DFT results

gaseous HfF4(PMe3), name: tetrafluoro(trimethylphosphine)hafnium by B2GP-PLYP-D3(BJ)//ωB97X-D3(BJ) (remark: not checked against measurements; the ion is at best metastable; a dipole-bound anion wouldn't show in this basis) → adiabatic electron affinity Eea -0.19 eV
gaseous Ge, name: germanium atom by ωB97M-V//ωB97X-D3(BJ) (remark: not checked against measurements; an atom's spin-orbit lowering may be too small) → adiabatic electron affinity Eea 1.16 eV
gaseous NbBr2, name: niobium dibromide by r2SCAN-D4//ωB97X-D3(BJ) (remark: not checked against measurements; a ground state's spin is unsure) → adiabatic electron affinity Eea 1.66 eV, negative-ion vertical detachment energy 1.87 eV
gaseous ZnEtPh, name: ethyl(phenyl)zinc by B2GP-PLYP-D3(BJ)//ωB97X-D3(BJ) (remark: not checked against measurements; the ion is at best metastable) → adiabatic electron affinity Eea -0.27 eV, negative-ion vertical detachment energy 0.52 eV
gaseous Bi(NH2)3, name: triamidobismuth by CCSD(T)//ωB97X-D3(BJ) (remark: not checked against measurements; the ion is at best metastable; a dipole-bound anion wouldn't show in this basis) → adiabatic electron affinity Eea 0.00 eV
gaseous TaO(NH2)3, name: triamidooxotantalum by r2SCAN-D4//ωB97X-D3(BJ) (remark: not checked against measurements; the ion is at best metastable; a dipole-bound anion wouldn't show in this basis) → adiabatic electron affinity Eea -0.37 eV
gaseous SiF(NHtBu), name: (tert-butylamido)fluorosilicon by ωB97M-V//ωB97X-D3(BJ) (remark: not checked against measurements; the ion is at best metastable) → adiabatic electron affinity Eea -0.35 eV
gaseous NH2CHCH2NH2 by ωB97M-V//ωB97X-D3(BJ) (remark: not checked against measurements; the ion is at best metastable) → adiabatic electron affinity Eea -0.18 eV
gaseous (CH3)2NCH2CH2N(CH2)CH3 by ωB97M-V//ωB97X-D3(BJ) (remark: not checked against measurements; the ion is at best metastable) → adiabatic electron affinity Eea -0.13 eV
gaseous BCl2(NH2), name: aminodichloroborane by B2GP-PLYP-D3(BJ)//ωB97X-D3(BJ) (remark: not checked against measurements; the ion is at best metastable; a dipole-bound anion wouldn't show in this basis) → adiabatic electron affinity Eea -0.70 eV
gaseous tBu-amd, name: the neutral radical of the N,N'-di-tert-butylacetamidinato ligand by ωB97M-V//ωB97X-D3(BJ) → adiabatic electron affinity Eea 1.97 eV
gaseous ZrF4(PMe3), name: tetrafluoro(trimethylphosphine)zirconium by B2GP-PLYP-D3(BJ)//ωB97X-D3(BJ) (remark: not checked against measurements; the ion is at best metastable; a dipole-bound anion wouldn't show in this basis) → adiabatic electron affinity Eea -0.06 eV
gaseous WF4(OH), name: tetrafluoro(hydroxo)tungsten by B2GP-PLYP-D3(BJ)//ωB97X-D3(BJ) (remark: not checked against measurements; a ground state's spin is unsure) → adiabatic electron affinity Eea 1.83 eV, negative-ion vertical detachment energy 2.52 eV
gaseous ZrOCl, name: chlorooxozirconium by ωB97M-V//ωB97X-D3(BJ) (remark: not checked against measurements; spin-contaminated) → adiabatic electron affinity Eea 1.56 eV, negative-ion vertical detachment energy 1.60 eV
gaseous GaH2(NiPr2), name: (diisopropylamido)dihydridogallium by B2GP-PLYP-D3(BJ)//ωB97X-D3(BJ) (remark: not checked against measurements; the ion is at best metastable) → adiabatic electron affinity Eea -0.11 eV, negative-ion vertical detachment energy 0.63 eV
gaseous PH2(CF3), name: (trifluoromethyl)phosphine by CCSD(T)//ωB97X-D3(BJ) (remark: not checked against measurements; the ion is at best metastable) → adiabatic electron affinity Eea -0.67 eV, negative-ion vertical detachment energy 1.11 eV
gaseous NiOI, name: iodooxonickel by PBE0-D3(BJ)//ωB97X-D3(BJ) (remark: not checked against measurements) → adiabatic electron affinity Eea 3.25 eV
gaseous ZnMeF, name: fluoro(methyl)zinc by CCSD(T)//ωB97X-D3(BJ) (remark: not checked against measurements; the ion is at best metastable; a dipole-bound anion wouldn't show in this basis) → adiabatic electron affinity Eea -0.08 eV
gaseous La(SH)2, name: bis(sulfanyl)lanthanum by ωB97M-V//ωB97X-D3(BJ) (remark: not checked against measurements; a ground state's spin is unsure) → adiabatic electron affinity Eea 1.32 eV, negative-ion vertical detachment energy 1.35 eV
gaseous Ir(C2Me2)(CO), name: (2-butyne)(carbonyl)iridium by ωB97M-V//ωB97X-D3(BJ) (remark: not checked against measurements) → adiabatic electron affinity Eea 1.55 eV
gaseous SiMe3(OAc), name: (acetato)trimethylsilane by B2GP-PLYP-D3(BJ)//ωB97X-D3(BJ) (remark: not checked against measurements; the ion is at best metastable) → adiabatic electron affinity Eea -1.01 eV, negative-ion vertical detachment energy 1.18 eV
gaseous SnCl2(OAc), name: (acetato)dichlorotin by ωB97M-V//ωB97X-D3(BJ) (remark: not checked against measurements) → AEA (anion rearranges) 3.80 eV
gaseous Ru(EtCp), name: (ethylcyclopentadienyl)ruthenium by PBE0-D3(BJ)//ωB97X-D3(BJ) (remark: not checked against measurements; a ground state's spin is unsure) → adiabatic electron affinity Eea 0.52 eV, negative-ion vertical detachment energy 0.50 eV
gaseous SnMe3(SiH3), name: trimethyl(silyl)tin by PBE0-D3(BJ)//ωB97X-D3(BJ) (remark: not checked against measurements; the ion is at best metastable) → adiabatic electron affinity Eea -0.20 eV, negative-ion vertical detachment energy 0.98 eV